Formula  Space group  Case  Method  Seebeck coefficient at 300 K (doping 1e+18 per cm³) [μV/K]  Seebeck coefficient at 300 K (doping 1e+19 per cm³) [μV/K]  Seebeck coefficient at 300 K (doping 1e+20 per cm³) [μV/K]  Seebeck coefficient at 300 K (doping 1e+21 per cm³) [μV/K]
indium disilicate (In2Si2O7)  Fd-3m  holes  HSE06+SOC  771  572  375  185
InAlSb2  P-4m2  electrons  HSE06+SOC  -302  -154  -73  -36